With r2SCAN+D4, we obtain for monoclinic InGaAl4N3P3 (Cm) (uniaxial [100] strain of +3%) an elastic strain energy of 7.498 meV/atom and a uniaxial stress σ (positive in tension) of 5.148 GPa.
With PET-MAD-S 1.6 (machine-learned potential), we obtain for rhombohedral RbLi2SbBr6 (R-3) (under biaxial strain of +0.8% in the (0001) plane) an elastic strain energy of 0.416 meV/atom and an avg. in-plane stress (+ = tension) of 0.246 GPa.
With PBEsol, we obtain for orthorhombic BaAl2O4 (barium aluminum oxide) (Ama2) (under biaxial strain of +2% in the (001) plane) an elastic strain energy of 6.472 meV/atom and an avg. in-plane stress (+ = tension) of 3.438 GPa.
Calculations on trigonal NaHf2N3 (sodium hafnium nitride) (P-3m1) (under biaxial strain of -0.5% in the (0001) plane) with BLYP yield an elastic strain energy of 1.080 meV/atom and an avg. in-plane stress (+ = tension) of -2.289 GPa.
Calculations on cubic Sr6ZrO8 (strontium zirconium oxide) (Fm-3m) (uniaxial [111] strain of +3%) with MACE-MPA-0 (machine-learned potential) yield an elastic strain energy of 6.336 meV/atom and a uniaxial stress σ (positive in tension) of 3.809 GPa.
Calculations on monoclinic Y2Se3 (yttrium selenide) (C2/m) (+3% biaxial strain in (001), no Poisson relaxation) with PBEsol yield an elastic strain energy of 15.99 meV/atom and an avg. in-plane stress (+ = tension) of 2.876 GPa.
Calculations on hexagonal CsRbLa2O4 (cesium rubidium lanthanum oxide) (P-6m2) (under biaxial strain of +3% in the (0001) plane) with TM yield an elastic strain energy of 19.49 meV/atom and an avg. in-plane stress (+ = tension) of 5.156 GPa.
With PBEsol+D3(BJ), we obtain for tetragonal Li2O (lithium oxide) (P42/mnm) (uniaxial [100] strain of -0.75%) an elastic strain energy of -0.016 meV/atom and a uniaxial stress σ (positive in tension) of -0.009 GPa.
With r2SCAN, we obtain for orthorhombic Al4CO4 (Cmc21) (uniaxial [001] strain of +1.5%) an elastic strain energy of 1.442 meV/atom and a uniaxial stress σ (positive in tension) of 2.519 GPa.
Calculations on trigonal Ga3AlN4 (gallium aluminum nitride) (P3m1) (under biaxial strain of -1.2% in the (0001) plane) with vdW-DF3-opt2 yield an elastic strain energy of 4.553 meV/atom and an avg. in-plane stress (+ = tension) of -5.349 GPa.
Calculations on RbO2Cl (Cmcm) (-1% biaxial strain in the (001) plane) with SevenNet-0 (machine-learned potential) (remark: doubtful: it relaxed to a cell whose proportions differ from the given one's by over 8%) yield an elastic strain energy of 0.370 meV/atom and an avg. in-plane stress (+ = tension) of -0.270 GPa.
With GFN1-xTB (tight binding), we obtain for wurtzite GaP (P63mc) (under biaxial strain of -1.5% in the (11-20) plane) an elastic strain energy of 4.594 meV/atom and an avg. in-plane stress (+ = tension) of -2.211 GPa.